Computed values

the aqueous cleavage of the Si-N bond of Si(NHSiH3)2(OH)-NHSiH3 (a cluster model of silicon nitride) by HCl, 3 further explicit waters, etchant at 1 mol/L, its parts already together, associative path by ωB97M-V/SMD//B3LYP-D4 (remark: this method missed its lab check) -> electronic energy of the reactant complex relative to the isolated reactants -54.9 kJ mol⁻¹, electronic energy of transition state 1 (silicon–chlorine bond formation) referenced to the infinitely separated reactants -28.1 kJ mol⁻¹, electronic energy of the intermediate (IM, adduct) relative to the separated-reactant asymptote -35.6 kJ mol⁻¹, ΔE(TS2, Si–N cleavage) relative to separated reactants -18.3 kJ mol⁻¹, electronic energy of the post-reaction complex with respect to the separated reactants -33.8 kJ mol⁻¹
F⁻-mediated splitting of Si(OH)3-OSiH3 (SiO2 model cluster) at its Si–O bond under aqueous conditions, 3 further explicit waters, etchant at 1 mol/L, associative path by ωB97M-V/SMD//B3LYP-D4 (remark: this method missed its lab check) -> electronic energy of the reactant complex relative to the isolated reactants -64.6 kJ mol⁻¹, electronic energy of transition state 1 (silicon–fluorine bond formation) referenced to the infinitely separated reactants -46.9 kJ mol⁻¹, electronic energy of the intermediate (IM, adduct) relative to the separated-reactant asymptote -61.7 kJ mol⁻¹, ΔE(TS2, Si–O cleavage) relative to separated reactants -22.7 kJ mol⁻¹, electronic energy of the post-reaction complex with respect to the separated reactants -45.0 kJ mol⁻¹
aqueous SiH2F-GeH3 + OH⁻ reaction (Si–Ge cleavage, SiGe cluster model), 3 further explicit waters, etchant at 1 mol/L, associative path by ωB97M-V/SMD//B3LYP-D4 (remark: this method missed its lab check) -> electronic energy of the reactant complex relative to the isolated reactants -19.1 kJ mol⁻¹, electronic energy of INT1 (adduct) relative to the isolated reactants -94.0 kJ mol⁻¹, ΔE(TS2, Si–Ge cleavage) relative to separated reactants -88.8 kJ mol⁻¹, electronic energy of the second intermediate (bond cleaved, new group on the central atom) relative to the separated reactants -96.4 kJ mol⁻¹, ΔE(TS3, H transfer) relative to isolated reactants -75.2 kJ mol⁻¹, electronic energy of the post-reaction complex with respect to the separated reactants -164.4 kJ mol⁻¹
the aqueous cleavage of the Si-C bond of Si(OH)3-CH2CH2SiH3 (a cluster model of SiC or SiCO) by OH⁻, 3 further explicit waters, etchant at 1 mol/L, associative path by ωB97M-V/SMD//B3LYP-D4 (remark: this method missed its lab check) -> electronic energy of the reactant complex relative to the isolated reactants -77.1 kJ mol⁻¹, electronic energy of transition state 1 (silicon–oxygen bond formation) referenced to the infinitely separated reactants -22.8 kJ mol⁻¹, electronic energy of the intermediate (IM, adduct) relative to the separated-reactant asymptote -49.1 kJ mol⁻¹, electronic energy of TS2 (Si-C bond cleavage and H transfer) relative to the separated reactants 58.7 kJ mol⁻¹, electronic energy of the post-reaction complex with respect to the separated reactants -172.2 kJ mol⁻¹
Si–Si bond scission by OH⁻ in water for the silicon model cluster SiH2(OH)–Si(SiH3)3, 3 further explicit waters, etchant at 1 mol/L, associative path by ωB97M-V/SMD//B3LYP-D4 (remark: this method missed its lab check) -> electronic energy of the reactant complex relative to the isolated reactants -83.4 kJ mol⁻¹, electronic energy of transition state 1 (silicon–oxygen bond formation) referenced to the infinitely separated reactants -31.4 kJ mol⁻¹, electronic energy of INT1 (adduct) relative to the isolated reactants -80.2 kJ mol⁻¹, ΔE_el(TS2, Si–Si cleavage) vs. separated reactants -80.6 kJ mol⁻¹, electronic energy of the second intermediate (bond cleaved, new group on the central atom) relative to the separated reactants -124.5 kJ mol⁻¹, ΔE(TS3, H transfer) relative to isolated reactants -84.7 kJ mol⁻¹
aqueous Si(OH)2F-OSiH3 + HF2⁻ reaction (Si–O cleavage, SiO2 cluster model), 3 further explicit waters, etchant at 1 mol/L, associative path by ωB97M-V/SMD//B3LYP-D4 (remark: this method missed its lab check) -> electronic energy of the reactant complex relative to the isolated reactants -53.5 kJ mol⁻¹, electronic energy of transition state 1 (silicon–fluorine bond formation) referenced to the infinitely separated reactants -46.1 kJ mol⁻¹, electronic energy of the intermediate (IM, adduct) relative to the separated-reactant asymptote -70.7 kJ mol⁻¹, electronic energy of TS2 (Si-O bond cleavage and H transfer) relative to the separated reactants -39.0 kJ mol⁻¹, electronic energy of the post-reaction complex with respect to the separated reactants -58.8 kJ mol⁻¹
aqueous Ge(OH)3-F + H2O reaction (Ge-F cleavage), 3 further explicit waters, in pure water, associative path by ωB97M-V/SMD//B3LYP-D4 (remark: this method missed its lab check) -> electronic energy of the reactant complex relative to the isolated reactants -44.1 kJ mol⁻¹, electronic energy of transition state 1 (germanium–oxygen bond formation) referenced to the infinitely separated reactants -37.4 kJ mol⁻¹, electronic energy of INT1 (adduct) relative to the isolated reactants -53.0 kJ mol⁻¹, electronic energy of the hydrogen-transfer transition state (TS2) referenced to the infinitely separated reactants -43.6 kJ mol⁻¹, electronic energy of the second intermediate (adduct) relative to the isolated reactants -43.3 kJ mol⁻¹, third-step (Ge–F bond scission) transition-state electronic energy relative to the reactants at infinite separation -8.8 kJ mol⁻¹
H3PO4-assisted hydrolysis of the Si–O bond in the silicon oxynitride cluster model Si(NH2)3-OSiH3 in aqueous solution, 3 further explicit waters, etchant at 1 mol/L, associative path by ωB97M-V/SMD//B3LYP-D4 (remark: this method missed its lab check) -> electronic energy of the reactant complex relative to the isolated reactants -69.3 kJ mol⁻¹, electronic energy of transition state 1 (silicon–oxygen bond formation) referenced to the infinitely separated reactants -64.2 kJ mol⁻¹, electronic energy of INT1 (adduct) relative to the isolated reactants -76.1 kJ mol⁻¹, electronic energy of the hydrogen-transfer transition state (TS2) referenced to the infinitely separated reactants -64.6 kJ mol⁻¹, electronic energy of the second intermediate (adduct) relative to the isolated reactants -78.0 kJ mol⁻¹, ΔE_el for separated reactants → TS3 (2 H transferred) -76.9 kJ mol⁻¹
breaking of the Ga-As bond in a cluster model of GaAs, Ga(OH)2(H2O)-AsH2, on reaction with H3PO4 in the aqueous phase, 2 further explicit waters, etchant at 1 mol/L, a path on which the metal first binds the new group by ωB97M-V/SMD//B3LYP-D4 (remark: this method missed its lab check; includes the metal's uptake of water; the metal may hold too few waters) -> electronic energy of the reactant complex relative to the isolated reactants -91.8 kJ mol⁻¹, electronic energy of transition state 1 (gallium–oxygen bond formation) referenced to the infinitely separated reactants -65.8 kJ mol⁻¹, ΔE_elec of Int1 (incoming non-aqua ligand coordinated to the metal, bond not yet cleaved) relative to infinitely separated reactants -108.2 kJ mol⁻¹, TS2 electronic energy (2 × H transfer, vs. free reactants) -22.5 kJ mol⁻¹, relative electronic energy of intermediate 2 with the bond uncleaved and a new ligand other than water at the metal center (separated reactants = 0) -72.9 kJ mol⁻¹, third-step (Ga–As bond scission) transition-state electronic energy relative to the reactants at infinite separation -71.9 kJ mol⁻¹
W–O bond cleavage in WO2(OH)-OWO2OH (a cluster model of WO3) by H2O2 in aqueous solution with the reagent's O–O bond left intact, 3 further explicit waters, etchant at 1 mol/L, a path on which the metal first binds the new group by ωB97M-V/SMD//B3LYP-D4 (remark: this method missed its lab check; includes the metal's uptake of water; the metal may hold too few waters; forms with a further bridge, which can be much lower, were left out) -> electronic energy of the reactant complex relative to the isolated reactants -106.5 kJ mol⁻¹, electronic energy of transition state 1 (tungsten–oxygen bond formation) referenced to the infinitely separated reactants -71.1 kJ mol⁻¹, ΔE_elec of Int1 (incoming non-aqua ligand coordinated to the metal, bond not yet cleaved) relative to infinitely separated reactants -98.5 kJ mol⁻¹, electronic energy of the hydrogen-transfer transition state (TS2) referenced to the infinitely separated reactants -42.8 kJ mol⁻¹, relative electronic energy of intermediate 2 with the bond uncleaved and a new ligand other than water at the metal center (separated reactants = 0) -62.0 kJ mol⁻¹, third-step (W–O bond scission) transition-state electronic energy relative to the reactants at infinite separation -32.4 kJ mol⁻¹
oxidative attack of H2O2 on the In–N bond of the In(OH)2(H2O)–NH2 cluster model of InN in water, 3 further explicit waters, etchant at 1 mol/L, multistep oxidation by ωB97M-V/SMD//B3LYP-D4 (remark: this method missed its lab check; includes the metal's uptake of water; the metal may hold too few waters) -> electronic energy of the reactant complex relative to the isolated reactants -79.3 kJ mol⁻¹, electronic energy of transition state 1 (indium–oxygen bond formation) referenced to the infinitely separated reactants -39.5 kJ mol⁻¹, electronic energy of the intermediate (bond intact, new non-water ligand on the metal) relative to separated reactants -77.8 kJ mol⁻¹, electronic energy of the post-reaction complex with respect to the separated reactants -153.3 kJ mol⁻¹
oxidation of the Ge–Ge bond in the germanium cluster model Ge(GeH3)F2–GeH3 by peracetic acid in aqueous solution, 3 further explicit waters, etchant at 1 mol/L, multistep oxidation by ωB97M-V/SMD//B3LYP-D4 (remark: this method missed its lab check) -> electronic energy of the reactant complex relative to the isolated reactants -38.0 kJ mol⁻¹, electronic energy of TS1 (Ge–O bond formation and H transfer) relative to the separated reactants -13.7 kJ mol⁻¹, electronic energy of the intermediate (IM, adduct) relative to the separated-reactant asymptote -14.0 kJ mol⁻¹, electronic energy of the second transition state relative to the separated reactants (Ge-O forms, Ge-Ge breaks and O-O breaks) 55.6 kJ/mol, electronic energy of the post-reaction complex with respect to the separated reactants -425.5 kJ mol⁻¹
hydrolytic B-O cleavage of B(OH)F-OSi(OH)3 (a cluster representing borosilicate glass) by liquid water, 3 further explicit waters, in pure water, associative path by ωB97M-V/SMD//B3LYP-D4 (remark: this method missed its lab check) -> electronic energy of the reactant complex relative to the isolated reactants -45.0 kJ mol⁻¹, electronic energy of transition state 1 (boron–oxygen bond formation) referenced to the infinitely separated reactants -39.1 kJ mol⁻¹, electronic energy of INT1 (adduct) relative to the isolated reactants -60.7 kJ mol⁻¹, electronic energy of the hydrogen-transfer transition state (TS2) referenced to the infinitely separated reactants -49.3 kJ mol⁻¹, electronic energy of the second intermediate (adduct) relative to the isolated reactants -50.3 kJ mol⁻¹, ΔE(TS3, H transfer) relative to isolated reactants -30.4 kJ mol⁻¹
reaction of aqueous HF with Ge(GeH3)2(SiH3)-H (a cluster model of SiGe) that breaks the Ge-H bond, 3 further explicit waters, etchant at 1 mol/L, direct path with no adduct by ωB97M-V/SMD//B3LYP-D4 (remark: this method missed its lab check) -> electronic energy of the reactant complex relative to the isolated reactants -24.8 kJ mol⁻¹, electronic energy of the transition state relative to the separated reactants (Ge-F forms, Ge-H breaks and H transfer) 107.4 kJ/mol, electronic energy of the post-reaction complex with respect to the separated reactants -3.9 kJ mol⁻¹
hydrolytic Si–N scission by liquid H2O in a Si(NH2)(OH)2-NH2 cluster representing silicon nitride, 3 further explicit waters, in pure water, associative path by ωB97M-V/SMD//B3LYP-D4 (remark: this method missed its lab check) -> electronic energy of the reactant complex relative to the isolated reactants -43.1 kJ mol⁻¹, electronic energy of transition state 1 (silicon–oxygen bond formation) referenced to the infinitely separated reactants 6.1 kJ mol⁻¹, electronic energy of INT1 (adduct) relative to the isolated reactants 3.0 kJ mol⁻¹, electronic energy of the hydrogen-transfer transition state (TS2) referenced to the infinitely separated reactants 3.4 kJ mol⁻¹, electronic energy of the second intermediate (adduct) relative to the isolated reactants -6.1 kJ mol⁻¹, ΔE_el for separated reactants → TS3 (2 H transferred) -1.7 kJ mol⁻¹
aqueous cleavage of the Si-H bond of Si(BH3⁻)(SiH3)(OH)-H (a cluster model of silicon with boron) by OH⁻, 3 further explicit waters, etchant at 1 mol/L, associative path by ωB97M-V/SMD//B3LYP-D4 (remark: this method missed its lab check; continuum solvation is poor at so high a charge) -> electronic energy of the reactant complex relative to the isolated reactants -47.3 kJ mol⁻¹, electronic energy of transition state 1 (silicon–oxygen bond formation) referenced to the infinitely separated reactants 5.0 kJ mol⁻¹, electronic energy of INT1 (adduct) relative to the isolated reactants 1.1 kJ mol⁻¹, ΔE(TS2, Si–H cleavage) relative to separated reactants 12.6 kJ mol⁻¹, electronic energy of the second intermediate (bond cleaved, new group on the central atom) relative to the separated reactants -30.3 kJ mol⁻¹, ΔE(TS3, H transfer) relative to isolated reactants -15.3 kJ mol⁻¹
aqueous Si-N bond scission in SiF3-NH2 (a cluster representing silicon nitride) by HF in the presence of H3O⁺, 3 further explicit waters, etchant at 1 mol/L, its parts already together, associative path by ωB97M-V/SMD//B3LYP-D4 (remark: this method missed its lab check) -> electronic energy of the reactant complex relative to the isolated reactants -33.2 kJ mol⁻¹, ΔE_elec of TS1 (Si–F formation, 2 H transfers) vs. separated reactants -33.3 kJ mol⁻¹, electronic energy of INT1 (adduct) relative to the isolated reactants -128.6 kJ mol⁻¹, E_el(TS2, Si–O forming) − E_el(separated reactants) -122.0 kJ mol⁻¹, electronic energy of the second intermediate (adduct) relative to the isolated reactants -152.1 kJ mol⁻¹, electronic energy of the third transition state relative to the separated reactants (Si-N breaks and 2 H transfers) -72.3 kJ/mol
aqueous SiF3-OSi(OH)3 + H2F3⁻ reaction (Si–O cleavage, SiO2 cluster model), 3 further explicit waters, etchant at 1 mol/L, associative path by ωB97M-V/SMD//B3LYP-D4 (remark: this method missed its lab check) -> electronic energy of the reactant complex relative to the isolated reactants -65.9 kJ mol⁻¹, electronic energy of transition state 1 (silicon–fluorine bond formation) referenced to the infinitely separated reactants -61.8 kJ mol⁻¹, electronic energy of INT1 (adduct) relative to the isolated reactants -101.3 kJ mol⁻¹, electronic energy of the second transition state relative to the separated reactants (Si-F forms and H transfer) -88.2 kJ/mol, electronic energy of the second intermediate (adduct) relative to the isolated reactants -119.5 kJ mol⁻¹, ΔE(TS3, H transfer) relative to isolated reactants -119.3 kJ mol⁻¹
the aqueous cleavage of the Si-O bond of SiF3-OB(OH)2 (a cluster model of borosilicate glass) by acid hydrolysis with H3O⁺, 3 further explicit waters, etchant at 1 mol/L, associative path by ωB97M-V/SMD//B3LYP-D4 (remark: this method missed its lab check; probably too high, as the hydronium must stay beside the bond) -> electronic energy of the reactant complex relative to the isolated reactants -29.3 kJ mol⁻¹, electronic energy of INT1 (adduct) relative to the isolated reactants -41.4 kJ mol⁻¹, E_el(TS2, Si–O forming) − E_el(separated reactants) -3.8 kJ mol⁻¹, electronic energy of the second intermediate (adduct) relative to the isolated reactants -35.1 kJ mol⁻¹, ΔE(TS3, H transfer) relative to isolated reactants -28.3 kJ mol⁻¹, ΔE(IM3, adduct) relative to separated reactants -29.6 kJ mol⁻¹
aqueous cleavage of the B-O bond of [B(OH)F2-OSiH3]⁻ (a cluster model of borosilicate glass) by water, 3 further explicit waters, in pure water, dissociative path by ωB97M-V/SMD//B3LYP-D4 (remark: this method missed its lab check) -> electronic energy of the reactant complex relative to the isolated reactants -36.6 kJ mol⁻¹, electronic energy of the intermediate relative to the separated reactants (with the bond broken and nothing in its place) 51.7 kJ/mol, electronic energy of the post-reaction complex with respect to the separated reactants -23.0 kJ mol⁻¹
aqueous cleavage of the In-O bond of In(OH)2(H2O)-OSn(OH)3 (a cluster model of an oxide of In, Ga, Zn or Sn, such as IGZO or ITO) by HCl, 3 further explicit waters, etchant at 1 mol/L, its parts already together, a path on which the metal first binds the new group by ωB97M-V/SMD//B3LYP-D4 (remark: this method missed its lab check; includes the metal's uptake of water; the metal may hold too few waters; forms with a further bridge, which can be much lower, were left out) -> electronic energy of the reactant complex relative to the isolated reactants -203.2 kJ mol⁻¹, electronic energy of transition state 1 (indium–chlorine bond formation) referenced to the infinitely separated reactants -174.1 kJ mol⁻¹, electronic energy of the intermediate (bond intact, new non-water ligand on the metal) relative to separated reactants -225.1 kJ mol⁻¹, ΔE(TS2, In–O cleavage) relative to separated reactants -192.5 kJ mol⁻¹, electronic energy of the post-reaction complex with respect to the separated reactants -192.3 kJ mol⁻¹
Si-Si bond oxidation by HOCl in water (silicon cluster model Si(SiH3)2(OH)-SiH3), 3 further explicit waters, etchant at 1 mol/L, one-step oxidation by ωB97M-V/SMD//B3LYP-D4 (remark: this method missed its lab check) -> electronic energy of the reactant complex relative to the isolated reactants -33.3 kJ mol⁻¹, electronic energy of the transition state relative to the separated reactants (2 Si-O bonds form, Si-Si breaks, O-Cl breaks and 2 H transfers) 24.6 kJ/mol, electronic energy of the post-reaction complex with respect to the separated reactants -504.0 kJ mol⁻¹
breaking of the Si-Ge bond in a cluster model of SiGe, Si(GeH3)F2-GeH3, on reaction with HF in the aqueous phase, 3 further explicit waters, etchant at 1 mol/L, associative path by ωB97M-V/SMD//B3LYP-D4 (remark: this method missed its lab check) -> electronic energy of the reactant complex relative to the isolated reactants -27.7 kJ mol⁻¹, electronic energy of TS1 (Si–F bond formation and H transfer) relative to the separated reactants -19.9 kJ mol⁻¹, electronic energy of INT1 (adduct) relative to the isolated reactants -39.4 kJ mol⁻¹, ΔE(TS2, Si–Ge cleavage) relative to separated reactants 11.5 kJ mol⁻¹, electronic energy of the second intermediate (bond cleaved, new group on the central atom) relative to the separated reactants 7.5 kJ mol⁻¹, ΔE_el for separated reactants → TS3 (2 H transferred) 8.2 kJ mol⁻¹
aqueous-phase silicon–carbon bond oxidation of Si(OSiH3)3-CH3 (a model cluster for a low-dielectric-constant organosilicate) with H2SO5 as the oxidant, 3 further explicit waters, etchant at 1 mol/L, its parts already together, multistep oxidation by ωB97M-V/SMD//B3LYP-D4 (remark: this method missed its lab check) -> electronic energy of the reactant complex relative to the isolated reactants -33.4 kJ mol⁻¹, ΔE_elec of TS1 (Si–O formation, 2 H transfers) vs. separated reactants 61.1 kJ mol⁻¹, electronic energy of the intermediate (IM, adduct) relative to the separated-reactant asymptote 38.4 kJ mol⁻¹, electronic energy of the post-reaction complex with respect to the separated reactants -379.3 kJ mol⁻¹
the aqueous cleavage of the Si-O bond of Si(OH)3-OH by HF, 1 further explicit water, etchant at 1 mol/L, associative path by ωB97M-V/SMD//B3LYP-D4 (remark: this method missed its lab check) -> electronic energy of the reactant complex relative to the isolated reactants -23.7 kJ mol⁻¹, ΔE_elec of TS1 (Si–F formation, 2 H transfers) vs. separated reactants 22.4 kJ mol⁻¹, electronic energy of the intermediate (IM, adduct) relative to the separated-reactant asymptote -37.1 kJ mol⁻¹, ΔE(TS2, Si–O cleavage) relative to separated reactants -32.2 kJ mol⁻¹, electronic energy of the post-reaction complex with respect to the separated reactants -56.0 kJ mol⁻¹